Task: estimate the PW6B95-D3(BJ)//ωB97X-D3(BJ) result for the post-reaction complex of the gas-phase protolysis Nb(CH₃O)₅ + HI → Nb(CH₃O)₄I + CH₃OH (spin singlet) (remark: not checked against measurements).
Answer: ΔH_298 with respect to the isolated reactants -98.7 kJ/mol

Task: estimate the rev-vdW-DF2 result for the reaction Co(CH2CHCH2)(CO)3(g) + 2 SiH2Cl2(g) → CoSi2(s) + 3/2 C2H2(g) + 3 CO(g) + H2(g) + 4 HCl(g) (remark: this method missed its lab check, putting depositions too far uphill).
Answer: reaction energy from total electronic energies 7.35 eV, reaction free energy ΔG(T = 200 °C, p_i = 1 bar for each gas) 2.67 eV, reaction free energy ΔG(T = 300 °C, p_i = 1 bar for each gas) 1.81 eV and reaction free energy ΔG(T = 400 °C, p_i = 1 bar for each gas) 0.95 eV

Task: estimate the LAK with a full core hole on r²SCAN geometries result for an O atom (of a hydroxyl; neighbours Ga at 1.89 Å (which has 4 O), In at 2.23 Å (6 O); H at 0.975 Å; 0.98 Å from the defect) at interstitial H (charge +1; as a hydroxyl; nearest metals Ga at 2.5 Å, In at 2.7 Å, In at 3.0 Å, Zn at 3.0 Å and Ga at 3.1 Å) in non-crystalline In–Ga–Zn oxide with [In]:[Ga]:[Zn] = 1:2:1 (spectrum broadened by 1 eV, photon energies calibrated using the experimental ZnO peak) (remark: such values missed their lab check; a learned potential made the glass).
Answer: oxygen K-edge photoabsorption onset (defined by σ reaching 0.25 Mb) 534.07 eV, centroid energy of the O K-edge absorption spectrum between 528 and 548 eV 539.38 eV, O K-edge XANES peak energy (peak 1 of 3) 536.6 eV, E_peak (O K-edge XAS, 2nd of 3 peaks) 539.3 eV and energy position of peak 3 of 3 in the O K-edge absorption spectrum 545.1 eV

Task: estimate the DFT (PBEsol) result for tetragonal (P42/nmc) HfO2 with C on 3.12% of the anion sites and compensating vacancies on 3.12% of the O sites (stress-free, Hf32C2O60 cell) (remark: not checked against measurements; the tetragonal cell is distorted, and is tetragonal only on average).
Answer: short lattice constant of the pseudocubic cell 5.064 Å, median of the three pseudocubic lattice parameters 5.078 Å and longest pseudocubic lattice parameter 5.134 Å

Task: estimate the rev-vdW-DF2 result for solid Fe(C14H8F6) (C14H8F6 has SMILES FC1(F)C(F)(F)C(F)([c-]2cccc2)C1(F)[c-]1cccc1) (molecular crystal, space group P21/c, Z = 4 in the primitive cell) (remark: this method missed its lab check on differences between like compounds; this functional's sublimation energies depend on the pseudopotentials).
Answer: vibrationless sublimation energy Δ_subE at 0 K 103.6 kJ/mol, molar enthalpy of sublimation at T = 298 K 98.5 kJ/mol, E(unrelaxed isolated molecule) − E(crystal per molecule) 107.4 kJ/mol and molecular relaxation energy (gas-phase minimum minus isolated molecule at its crystal geometry) -3.8 kJ/mol

Task: estimate the optB88-vdW//rev-vdW-DF2 result for CH₃OH* decomposition to CH₃O* + H* over Rh(211) in the presence of coadsorbed ethylcyclopentadienyl (EtCp) at 1.7 nm⁻² (slab area 1.78 × 10⁻¹⁴ cm² per cell) (remark: the same calculation in rev-vdW-DF2 missed its lab check on clean surfaces' barriers; the clean surface's cell may differ in width).
Answer: ΔΔE_TS (covered − clean, each vs. gas phase) 0.09 eV

Task: estimate the r²SCAN+rVV10//rev-vdW-DF2 result for the reaction NiCl2* + H* → NiCl* + HCl* on Ni/Si-terminated NiSi(111) precovered with 2.6 H per nm² (1.16 nm² cell) (remark: the same calculation in rev-vdW-DF2 missed its lab check on clean surfaces' barriers; the layer rearranges into a higher form than its reference, and a lower one may exist; the clean surface's value is doubtful; the barrier may be too low, as DFT didn't follow the whole path).
Answer: ΔΔE_TS (covered − clean, each vs. gas phase) 0.56 eV

Q: What does LAK ΔSCF on r²SCAN geometries give for an O atom (neighbours Ga at 1.89 Å (which has 4 O), Ga at 1.93 Å (5 O), In at 2.25 Å (6 O), Ga at 2.26 Å (5 O)) in amorphous indium gallium oxide with an atomic In:Ga ratio of 1:5 (quenched, defect-free, sample ID 6) (remark: not checked against measurements; a learned potential made the glass)?
A: The O 1s binding energy relative to the average for oxygen in the defect-free film is 0.41 eV.

Q: What does a mean-field microkinetic model on optB88-vdW//rev-vdW-DF2 (worse than guessing on published processes) give for Mo₅Si₃-on-Mo₅Si₃(110) thermal ALD (Si-terminated starting surface, Mo(CO)₆ pulse then Si₃H₈ pulse) (doses: 10 Pa for 2 s then 100 Pa for 10 s, with 5 s purges) (remark: this model missed its lab check; growth from the precursor alone may be false; the model has no sink for the precursor's carbon, so any that stays limits growth; unlimited, CVD-like growth from an endless supply of gas, off the film's composition)?
A: The net Mo atom uptake per ALD cycle at 400 °C is 0.99 atoms/nm² and the net Si atom uptake per ALD cycle at 400 °C is 2.0 atoms/nm².

Task: estimate the r²SCAN+rVV10 result for the etch step (*O)SiF3 + Cl(g) → *O• + SiClF3(g) (Cl• breaking the last Si-O back bond, from the Si side; once the site has reacted with 1 HF) on low quartz SiO₂(0001) with 9.7 F per square nanometre (periodic surface cell, 1.44 nm² in area) (remark: this method missed its lab check on barriers; semilocal DFT tends to lower or remove radicals' barriers).
Answer: activation energy from the adsorbed state 1.32 eV, E_a,rev (from the adsorbed products) 0.28 eV and max_(i<j) (E_j − E_i) along the reaction path, including desorption 1.54 eV

Task: estimate the hybrid DFT (HSE06) result for yttrium-site bismuth in cubic Y₂O₃ (charge -1, spin 1/2, on the Y site with 6 O at a mean 2.28 Å, about C3 symmetry, nucleus: O with 4 Y at 2.25 to 2.31 Å, 3.96 Å from the atom with the most spin, mean of 3 alike) (remark: this charge is never the stable one).
Answer: principal component of A(¹⁷O) with the smallest absolute value -6.64 MHz, ¹⁷O A-tensor eigenvalue of intermediate magnitude -6.76 MHz, ¹⁷O principal hyperfine coupling constant (largest in magnitude) -12.7 MHz and core correction A_1c to the ¹⁷O Fermi-contact hyperfine coupling 1.40 MHz

Q: What does DFT (r2SCAN) give for gallium-site titanium complexed with gallium-site lithium in monoclinic Ga₂O₃ (most stable configuration of each charge state) (remark: its two charges lie on unlike sites or axes; not checked against measurements)?
A: The (-1/0) level relative to the valence band maximum is 0.44 eV, the linear pressure coefficient of ε(0/-1) − E_VBM is 6 meV/GPa and the pressure coefficient of E_C − ε(0/-1) is 39 meV/GPa.